CoAg (space group P3m1), (11-20) surface, t_film = 5.4 Å | GGA-PBEsol | density of states N(E) averaged over approximately E_F ± 0.2 eV 0.762 states/eV per atom | spin polarization around the Fermi energy -59.00 % | max. atomic spin moment m_s 1.844 μB
MgPt2In, (100) thin film, ~8 Å thick ({110} of the parent tetragonal lattice) | GGA-PBEsol (remark: doubtful) | density of states N(E) averaged over approximately E_F ± 0.2 eV 0.439 states/eV per atom
Ba2MnO4 (space group I4/mmm), (100) surface, t_film = 9.8 Å | HSE03 (remark: not the ground state) | density of states N(E) averaged over approximately E_F ± 0.2 eV 0.072 states/eV per atom | spin polarization around the Fermi energy -8.95 % | max. atomic spin moment m_s 3.142 μB
Ta4Al2CN (space group P-3m1) | r²SCAN | density of states N(E) averaged over approximately E_F ± 0.2 eV 0.251 states/eV per atom
Zr3Ti2Ag (space group P4/mmm) | r2SCAN+SOC | density of states N(E) averaged over approximately E_F ± 0.2 eV 1.104 states/eV per atom
IrPt3Ni3 (space group R-3), (10-11) surface, t_film = 11.0 Å | DFT-LDA | density of states N(E) averaged over approximately E_F ± 0.2 eV 1.827 states/eV per atom | spin polarization around the Fermi energy -20.81 % | max. atomic spin moment m_s 0.626 μB
LaFe2PN (space group Cmcm), (100) surface, t_film = 5.6 Å | AM05 | density of states N(E) averaged over approximately E_F ± 0.2 eV 1.059 states/eV per atom
TiAgIn (space group C2/m) | GGA-PBEsol | density of states N(E) averaged over approximately E_F ± 0.2 eV 0.766 states/eV per atom | spin polarization around the Fermi energy -13.20 % | arithmetic mean of the Voigt and Reuss shear moduli 41.62 GPa | Young's modulus E in the Hill approximation 110.5 GPa | max. atomic spin moment m_s 0.291 μB | polycrystalline Poisson's ratio ν (Hill average) 0.327
Hf2Nb3C2N3 (space group C2/m), (100) surface, t_film = 13.8 Å | HSE | density of states N(E) averaged over approximately E_F ± 0.2 eV 0.337 states/eV per atom
Ti3RhPt2 (space group P4/mmm), (110) surface, t_film = 8.0 Å | r²SCAN | density of states N(E) averaged over approximately E_F ± 0.2 eV 1.127 states/eV per atom
AgCuGa4 (space group P4/mmm), (101) surface, t_film = 13.7 Å | EV93 | density of states N(E) averaged over approximately E_F ± 0.2 eV 0.351 states/eV per atom
CaCu8As4 (space group I4/m), (101) surface, 7.1 Å film | r²SCAN | density of states N(E) averaged over approximately E_F ± 0.2 eV 0.415 states/eV per atom
TiFe2Rh, (110) thin film, about 8 Å thick, with osmium in place of the outermost iron | MS-B86bl | density of states N(E) averaged over approximately E_F ± 0.2 eV 0.827 states/eV per atom | spin polarization around the Fermi energy 3.96 % | max. atomic spin moment m_s 2.892 μB
LaFeAl4 (space group Pmma), (001) surface, t_film = 13.8 Å | GGA-PBEsol | density of states N(E) averaged over approximately E_F ± 0.2 eV 0.683 states/eV per atom
HfTaMn2 (space group P4/mmm), (110) surface, t_film = 8.7 Å | HSE | density of states N(E) averaged over approximately E_F ± 0.2 eV 0.367 states/eV per atom | spin polarization around the Fermi energy -52.86 % | max. atomic spin moment m_s 3.548 μB
La3NiSn (space group P63/mmc), (10-10) surface, 19.2 Å film | GGA-PBEsol | density of states N(E) averaged over approximately E_F ± 0.2 eV 1.075 states/eV per atom
LaIrAl3, (100) film, about 9 Å thick | GGA-PBEsol (remark: doubtful) | density of states N(E) averaged over approximately E_F ± 0.2 eV 0.645 states/eV per atom
Ag4TeSe5 (space group I4/m) | DFT-LDA | density of states N(E) averaged over approximately E_F ± 0.2 eV 0.480 states/eV per atom
Y3Au2Zn (space group P4/mmm), (110) surface, t_film = 7.5 Å | GGA-PBEsol (remark: doubtful) | density of states N(E) averaged over approximately E_F ± 0.2 eV 1.012 states/eV per atom
VCr2Pt8 (space group Immm), (001) surface, t_film = 11.5 Å | r2SCAN+rVV10 | density of states N(E) averaged over approximately E_F ± 0.2 eV 0.729 states/eV per atom | spin polarization around the Fermi energy 40.88 % | max. atomic spin moment m_s 3.381 μB
LaIrZn, (11-20) thin film, ~11 Å thick | r²SCAN | density of states N(E) averaged over approximately E_F ± 0.2 eV 0.469 states/eV per atom
PdNi6 (space group R-3m), (11-20) surface, t_film = 3.8 Å | DFT-LDA | density of states N(E) averaged over approximately E_F ± 0.2 eV 1.945 states/eV per atom | spin polarization around the Fermi energy -79.91 % | max. atomic spin moment m_s 0.863 μB
Co3PtNi3 (space group P63/m), (10-10) surface, t_film = 11.5 Å | r2SCAN+rVV10 | density of states N(E) averaged over approximately E_F ± 0.2 eV 0.866 states/eV per atom | spin polarization around the Fermi energy -71.53 % | max. atomic spin moment m_s 2.215 μB
In3PAs2 (space group P-3m1), (10-10) surface, t_film = 13.7 Å | HISS | density of states N(E) averaged over approximately E_F ± 0.2 eV 0.352 states/eV per atom